Computed values

Crystal, Symmetry, System, Functional, Remark, Surface formation energy [J m⁻²]
tetragonal LaFeCN, P4/nmm, "(100)-oriented surface, 3.6 Å thick film", MS1, doubtful: it includes the strain energy of another functional's geometry, 1.65
antifluorite Mg2Ge, -, "(110)-oriented surface, 9.0 Å thick film", HISS, doubtful: it includes the strain energy of another functional's geometry, 0.84
hexagonal intermetallic BaAuSn, P-6m2, "(11-20)-oriented surface, 12.2 Å thick film", DFT (r2SCAN), -, 0.70
Ti2CrAg, P4/mmm, "(110) surface, 4.3 Å film", DFT (PBEsol), -, 1.98
orthorhombic hafnium titanium selenide (HfTi2Se), Cmcm, "(010)-oriented surface, 14.6 Å thick film", r2SCAN+SOC, doubtful: it includes the strain energy of another functional's geometry, 2.17
Mg2Pt, I4/mcm, "(101) surface, 18.9 Å film", r2SCAN+SOC, -, 1.24
Sc6Sn2N, Fm-3m, "(111) surface, 15.4 Å film", r2SCAN+D3(BJ)-ATM, -, 1.35
rhombohedral scandium chromium arsenide (ScCrAs2), R-3m, "(11-20)-oriented surface, 7.5 Å thick film", DFT (PBEsol), -, 1.43